DFT results

* Nb2WCo5Ni4 [No. 25]: SevenNet-l3i5 (machine-learned potential) compression modulus 226 GPa